Computed values

HfTaGe in I4/mmm, #139 was studied in MACE-MPA-0 (machine-learned potential), where its elastic stiffness constant C44 equals 82.67 GPa and its Hill-averaged Poisson ratio equals 0.335. The (010) facet of Sc₆NiGa₅ in Cmmm, #65 (13.9 Å thick film) was studied in LDA (remark: doubtful: the result may have an error that comes from the set-up or the analysis), where its workfunction equals 4.00 eV.